{"formula": "UIn3", "sg": "Pm-3m", "xc": "r²SCAN", "field gradient Vzz (U) [×10²¹ V/m²]": 0.00, "field gradient Vzz (In) [×10²¹ V/m²]": 14.4, "field gradient's asymmetry (In)": 0.00, "quadrupole coupling size (In) [MHz]": 270, "highest NQR line (In) [MHz]": 45.0}
{"formula": "CaCoRuP2", "sg": "I-4m2", "xc": "r²SCAN", "energy of formation [eV/atom]": -0.90}
{"formula": "Ba2Pt2In3Sn", "sg": "Cm", "xc": "r²SCAN", "colour CIELAB (L*)": 75, "colour CIELAB (a*)": 1, "colour CIELAB (b*)": 3, "colour CIELAB (C*)": 4}
{"formula": "Sn3Sb2Se6", "sg": "P-3", "xc": "r²SCAN+rVV10", "electrons per atom (filled shells, Sn 5s)": 1.9, "band centre from the Fermi level (filled shells, Sn 5s) [eV]": -6.83, "electrons per atom (filled shells, Sn 5p)": 1.7, "electrons per atom (filled shells, Sb 5s)": 1.8, "band centre from the Fermi level (filled shells, Sb 5s) [eV]": -10.05, "electrons per atom (filled shells, Sb 5p)": 2.6}